Calculations on Cd₃HgSeTe₃ in Cm with r2SCAN yield a m_e* of 0.05 m_0.

Calculations on CsBi₂F₇ in Cmmm with PBEsol yield a m_e* of 0.58 m_0.